wurtzite Al0.67Sc0.33N with Mg on 4.17% of the cation sites and O on 4.17% of the anion sites (stress-free, one quasi-random Al30Sc16Mg2N46O2 cell, lowest unconstrained path found for polarization reversal in 48 formula units) was studied in DFT-PBEsol (remark: not checked against measurements), where its transition-state energy for polarization switching, relative to the initial polar state equals 31.4 meV per formula unit.

Within LDA on rescaled PBEsol geometries, the (5 4 1̄) surface plane of Ru-Al compound RuAl [No. 221] (unreconstructed, vicinal to (110)) (remark: not checked against measurements) is found to have an electron work function of 4.9 eV.

Within PBE0-D3(BJ)//ωB97X-D3(BJ), the dissociative attachment process e + MoCl₂(OH) → Cl + MoCl(OH)⁻ in the gas phase (remark: not checked against measurements) is found to have a thermochemical threshold E_th(0 K) of 2.67 eV.

the elementary step MoCl₂* → MoCl* + Cl* on C-covered Mo(110) with 5.3 preadsorbed C atoms per nm² (1.12 nm² cell) was studied in harmonic transition-state theory on rev-vdW-DF2 (remark: this method missed its lab check on clean surfaces' barriers; the surface itself rearranges; the layer has a lower arrangement that the search missed; the layer rearranges into a higher form than its reference, and a lower one may exist), where its log10 of the forward rate coefficient in s⁻¹ at 200 °C equals 10.7, its log10 of the forward rate coefficient in s⁻¹ at 300 °C equals 11.0 and its log10 of the forward rate coefficient in s⁻¹ at 400 °C equals 11.2.

Within r2SCAN+rVV10, Si dopant on the Zr site at the 180° (010) domain wall in orthorhombic Pca2_1 ZrO₂ (with the tetragonal pattern reversed and the polar layers in register, which is locally Pbca, charge 0, defect at (0, 0, 0) of the non-polar parent's cell, one defect per 54 Å² of wall, wall moving with oxygen crossing the cation plane) (remark: not checked against measurements) is found to have a domain-wall step barrier through the defect, easier direction of 0.356 eV, an activation energy for the domain wall to step through the defect (harder direction) of 0.725 eV, a highest overall energy barrier for domain-wall motion past the defect in the easier direction of 1.085 eV, an overall barrier to wall passage through the defect, higher-barrier direction of 1.097 eV and an intrinsic domain-wall motion barrier (no defect) for the same wall area of 0.656 eV.

Within r2SCAN+rVV10, a free-standing (010) film of 6 cation layers cut from polar orthorhombic (Pca21) HfO2 (polar axis c, with 2 × (O added as a peroxide) on each face per 26 Å² cell) (remark: not checked against measurements) is found to have a surface formation energy (mean of both faces, relative to the crystal and free O2 at 0 K) of 2.4 J/m2, an energy measured from the monoclinic (P21/c) bulk and a reservoir of free O₂ at 0 K of 691.7 meV per cation, a ΔE_bulk of the parent phase relative to the m-phase (P21/c) of 44.8 meV per cation, a peroxide formation energy per added O, referenced to the clean slab and O₂ (negative = exothermic) of 0.027 eV, a vacuum-level difference ΔE_vac between the two sides (absolute value) of 1.30 eV and an IE shift vs. bare film (from bulk E_v, avg. of both faces) of 1.05 eV.

A free-standing 0.48 nm diameter [100] nanowire of RhAl [Pm-3m] (4 atoms per repeat, as Al2Rh2) was studied in PBEsol on rescaled r2SCAN geometries, where its highest atom-resolved magnetic moment equals 0.31 μB, its min. on-site moment μ_min (negative if antiparallel to μ_max) equals 0.00 μB and its net magnetic moment per 4-atom cell (sum of atomic moments) equals 0.62 μB.

Within transition-state theory on HSE06-D3(BJ)//r2SCAN+rVV10 with a ωB97M-V cluster correction, the reaction O-SiH(NMe2)2* + NH2 → O-Si(NMe2)2* + NH3 (hydrogen abstraction by a radical; following O-H* + SiH(NMe2)3 → O-SiH(NMe2)2* + HNMe2; the grafted Si is bonded to one O of the surface) on α-cristobalite SiO₂(101) with a single-silanol density of 4.9 nm⁻² (1.63 nm² cell) (remark: not checked against measurements; depends by tenths of an eV on whether the radical is hydrogen-bonded; depends on whether the radical takes a hydrogen bond) is found to have a log10 of the reaction rate per free site (s⁻¹) from the gas phase at 1 Torr and 100 °C of 3.3, a log10 of the reaction rate per free site (s⁻¹) from the gas phase at 1 Torr and 200 °C of 3.1, a log10 of the reaction rate per free site (s⁻¹) from the gas phase at 1 Torr and 300 °C of 2.9, a log10 of the reaction rate per free site (s⁻¹) from the gas phase at 1 Torr and 400 °C of 2.9, a log10 of the rate constant (s⁻¹) for reaction from the adsorbed state at 100 °C of 10.1 and a log10 of the rate constant (s⁻¹) for reaction from the adsorbed state at 200 °C of 10.6.

Within DFT-r2SCAN, an In atom (bonded to 5 O; to 6 O without the defect; 2.59 Å from the defect) at an O vacancy (charge 0; the missing O was bonded to 3 In and 1 Ga; nearest metals Ga at 1.4 Å, In at 1.9 Å, In at 2.2 Å, In at 2.6 Å and Ga at 3.4 Å) in InGaZnO₄ in the amorphous state (remark: such values missed their lab check, which had only other elements; a learned potential made the glass) is found to have a nuclear quadrupole interaction constant C_Q(¹¹⁵In) of -144 MHz and a quadrupolar asymmetry of 0.88.

A Ga atom (bonded to 5 O; to 4 O without the defect; 2.51 Å from the defect) at interstitial H (charge -1; as a hydroxyl; nearest metals Ga at 2.3 Å, Zn at 2.4 Å, Ga at 2.5 Å, Ga at 2.6 Å and Ga at 2.7 Å) in amorphous ternary oxide containing gallium and zinc in a mole ratio of 5 to 1 was studied in DFT-r2SCAN (remark: such values missed their lab check; a learned potential made the glass; metals trap two of the electrons, and in HSE06 such forms are almost never as stable as charge +1; includes a lasting rearrangement of the glass), where its nuclear quadrupole coupling constant C_Q of ⁷¹Ga equals 15.4 MHz and its quadrupolar asymmetry equals 0.81.

Within r2SCAN on r2SCAN+rVV10 geometries, the reaction Si-H + H2O → Si-OH + H2 of one molecule with one Si-H bond in a-Si:H (10% H, H₁₂Si₁₀₈ cell) (at one 1.5 Å bond picked for a low transition state, with the attacked Si bonded to H at 1.50, Si at 2.30, Si at 2.32 and Si at 2.32 Å, and the leaving H to 1 Si) (remark: barely checked against measurements; a learned potential made the glass; some cells of the glass have a lower form; probably about 0.2 eV too low, to judge by coupled cluster on molecules) is found to have a saddle-point energy (isolated molecule + pristine glass taken as zero) of 1.33 eV.

the seventh intermediate in the aqueous cleavage of the Si-N bond of SiH(NH2)2-NHSiH3 (a cluster model of hydrogen-rich nitride or polysilazane) by water (helped by H3PO4) (3 further explicit waters, etchant at 1 mol/L, associative path; at this point: adduct) was studied in B3LYP-D4/C-PCM, where its Si–N distance to the leaving group equals 2.001 angstrom, its Si–O distance to the incoming group equals 1.649 angstrom and its angle θ between the newly formed bond and the bond to the leaving group (LG) equals 93 deg.

monoclinic P21/c ZrO₂ doped with 6.25% Ti on the cation sites (clamped to the polar phase's (111) plane at +1% biaxial strain, in its own lowest orientation, one quasi-random Zr30Ti2O64 cell) was studied in r2SCAN+rVV10, where its mean Ti charge state from Bader partitioning, positive for electron loss equals 2.35 e, its mean Zr charge state from Bader partitioning, positive for electron loss equals 2.68 e and its mean O charge state from Bader partitioning, positive for electron loss equals -1.33 e.

Within DD-r2SCAN, Cu on Ga's site in beta-Ga2O3 [C2/m] (on the Ga site with 6 O neighbours at a mean 2.00 Å, net spin 2 μB at charge 0 and 1 μB at charge -1) (remark: the host also self-traps holes; such barriers missed their lab check, and real ones can be far lower) is found to have an E_b,p (classical, CC diagram, q = -1 before capture) of 0.79 eV and a Marcus barrier for valence-band hole capture by the -1 charge state of 0.59 eV.

A substitutional Sn impurity at the Zr site (Sn_Zr) in rock salt ZrN was studied in DFT-r2SCAN (remark: not checked against measurements), where its relaxation volume ΔV_rel equals 2.6 Å³, its dE_f/dε for biaxial strain in the (001) plane, tension positive equals -67 meV/% and its strain coefficient of the formation energy for uniaxial stress along [100], tension positive equals -28 meV/%.

Within DFT-HSE06, substrate-free 1L h-BN with one adsorbed Cr atom (remark: such sites, shapes and spins missed their lab check) is found to have a net spin magnetic moment (q = -1) of 5 μB, a nearest-neighbour Cr–B distance in charge state -1 of 4.16 angstrom and a Bader (QTAIM) charge of the Cr atom, q = -1 of -0.71 e.